Simulation summary

Formula  Symmetry  lab value  Method  Result
Sr2ReTcO6  P21/c  -  DFT (r2SCAN)  density 7.42 g/cm³; energy above competing phases 25 meV/atom; cohesive energy 5.82 eV/atom
LiMn2SbO6  R3  -  DFT (r2SCAN)  density 5.23 g/cm³; energy above competing phases 14 meV/atom; cohesive energy 4.71 eV/atom
Sc2V3F15  P2/m  -  r2SCAN+U  density 2.78 g/cm³; energy above competing phases 16 meV/atom
Lu3Ni6Si2  Im-3m  -  DFT (r2SCAN)  density 9.78 g/cm³; energy above competing phases -17 meV/atom; cohesive energy 5.25 eV/atom; states at Fermi level 0.27 per eV per atom
Ti4TaN5  P-6m2  -  DFT (r2SCAN)  density 7.53 g/cm³; energy above competing phases 36 meV/atom; cohesive energy 6.85 eV/atom; states at Fermi level 0.31 per eV per atom
KH2SeI  Pmma  -  rev-vdW-DF2  density 2.67 g/cm³; energy above competing phases 73 meV/atom
TlPbF6  Amm2  -  DFT (r2SCAN)  density 8.77 g/cm³; cohesive energy 3.33 eV/atom; states at Fermi level 0.23 per eV per atom
LiCaLuAu  F-43m  -  DFT (r2SCAN)  density 7.64 g/cm³; energy above competing phases 112 meV/atom; cohesive energy 3.25 eV/atom; states at Fermi level 0.76 per eV per atom
Hf6Nb2Ni2Al9  P-6m2  -  DFT (r2SCAN)  density 8.45 g/cm³; cohesive energy 5.36 eV/atom; states at Fermi level 0.64 per eV per atom
CaZn2Sb2  P-3m1  -  r2SCAN+rVV10  density 5.48 g/cm³; energy above competing phases -40 meV/atom; cohesive energy 2.79 eV/atom
K2PtIn  I-42m  -  DFT (r2SCAN)  density 4.72 g/cm³; energy above competing phases 135 meV/atom; cohesive energy 2.64 eV/atom; states at Fermi level 0.22 per eV per atom
CaSbF7  Imma  -  DFT (r2SCAN)  density 2.96 g/cm³; energy above competing phases 26 meV/atom; cohesive energy 4.25 eV/atom
ordered Cs0.875Na0.125Si  Pa-3  -  DFT (r2SCAN)  density 3.14 g/cm³; energy above competing phases -12 meV/atom; cohesive energy 2.87 eV/atom
LuMgBC2  R3m  -  DFT (r2SCAN)  density 5.27 g/cm³; cohesive energy 5.81 eV/atom
AgIn3As2S2  P-4m2  -  DFT (r2SCAN)  density 5.21 g/cm³; energy above competing phases 27 meV/atom; cohesive energy 3.18 eV/atom
Na2OsTaO6  P21/c  -  DFT (r2SCAN)  density 7.55 g/cm³; energy above competing phases 0 meV/atom; cohesive energy 5.70 eV/atom
Sr(N3)2 (strontium diazide)  Fddd  density = 2.73 g/cm³  r2SCAN+rVV10  density 2.80 g/cm³; energy above competing phases 35 meV/atom; cohesive energy 4.68 eV/atom
K2Ni2CoF9  P4/nmm  -  r2SCAN+U  density 3.81 g/cm³; energy above competing phases 27 meV/atom
K2LiCuH6  Fm-3m  -  DFT (r2SCAN)  density 2.24 g/cm³; cohesive energy 2.20 eV/atom; states at Fermi level 0.25 per eV per atom
Na2MoCl4  P4/mmm  -  r2SCAN+U+rVV10  density 2.78 g/cm³; energy above competing phases 139 meV/atom
MgMn2Ni3As3  Imm2  -  DFT (r2SCAN)  density 6.58 g/cm³; energy above competing phases 32 meV/atom; cohesive energy 3.84 eV/atom; states at Fermi level 0.39 per eV per atom
K3As7  R-3  -  r2SCAN+rVV10  density 3.22 g/cm³; energy above competing phases 11 meV/atom; cohesive energy 2.83 eV/atom
EuTcH8  I4mm  -  DFT (r2SCAN)  density 4.83 g/cm³; energy above competing phases 54 meV/atom; cohesive energy 2.93 eV/atom; states at Fermi level 0.23 per eV per atom
Tl2PtF6  P-3m1  -  DFT (r2SCAN)  density 8.13 g/cm³; energy above competing phases -75 meV/atom; cohesive energy 3.54 eV/atom